crystal; space group; system; functional; result
TiNbZnSn; Pmmm; neutral Sn-on-Ti antisite, 32-atom cell; BEEF-vdW; density of states within about 0.4 eV of the Fermi energy 0.542 states/eV per atom
barium yttrium sulfide Ba2YS3; -; (10-10) slab, about 14 Å thick (on the ordered crystal's own axes), with Sr for the outermost Ba; HSE06; theoretical E_gap 0.00 eV